formula  symmetry  case  theory  remark  V/N [Å3/atom]
Sc3BiSbTe  C2/c  -  PBEsol  doubtful: it relaxed to a cell whose proportions differ from the given one's by over 8%  25.0
SnV5  No. 65  -  r2SCAN+SOC  -  14.4
In2AgCuSe2Te2  No. 1  -  PBEsol+D3  -  27.8
ScNbMoGa  P4mm  +1% biaxial strain in the (110) plane  optB88-vdW  -  17.8